DFT results

| formula | symmetry | system | method | result |
|---|---|---|---|---|
| In₂Mg₆N | P4/mmm | point defect Al_{In}, 1 out of 8 | PET-OMAD-S (machine-learned potential) | substitutional energy 0.5 eV |
| Hf₆CN | P-31c | point defect Hᵢ⁰, 32-atom cell, chemical potentials of the pure elements | SevenNet-0 (machine-learned potential) | E_form -0.6 eV |